First-principles data

Within r²SCAN+rVV10, a random alloy of Cd0.875Cr0.125Se (P63mc) is found to have a mean sizes of spin moments in atomic spheres (Cr) of 3.45 μB. Within r2SCAN, a random mixed crystal of Gd0.5Bi0.5VO4 (I4_1/amd, #141) is found to have a mean sizes of spin moments in atomic spheres (Gd) of 6.88 μB. A random mixed crystal of Nb0.5Gd0.5B2 (P6/mmm, #191) was studied in r2SCAN, where its mean sizes of spin moments in atomic spheres (Gd) equals 6.94 μB and its mean sizes of spin moments in atomic spheres (Nb) equals 0.06 μB. Within r2SCAN, a random alloy of Fe0.5Pb0.5Pt3 (Pm-3m) is found to have a mean sizes of spin moments in atomic spheres (Fe) of 3.68 μB and a mean sizes of spin moments in atomic spheres (Pt) of 0.08 μB. A random alloy of LaTi0.75Pd0.25O3 (Pnma) was studied in r²SCAN+U (remark: The cell didn't keep the structure that is given, since its atoms moved up to 1.2 Å from their sites, so its values are those of a distorted form), where its mean sizes of spin moments in atomic spheres (Ti) equals 0.12 μB and its mean sizes of spin moments in atomic spheres (Pd) equals 0.26 μB. Within r²SCAN+U, a random mixed crystal of (V0.75Al0.25)2O3 (C2/c, #15) is found to have a mean sizes of spin moments in atomic spheres (V) of 1.46 μB. A random mixed crystal of Ti2.5V1.5O7 (P1, #1) was studied in r²SCAN+U, where its mean sizes of spin moments in atomic spheres (Ti) equals 0.12 μB and its mean sizes of spin moments in atomic spheres (V) equals 1.59 μB. Within r2SCAN, a random mixed crystal of Ca(Ni0.75Co0.25)2Ge2 (I4/mmm, #139) is found to have a mean sizes of spin moments in atomic spheres (Co) of 1.11 μB and a mean sizes of spin moments in atomic spheres (Ni) of 0.15 μB.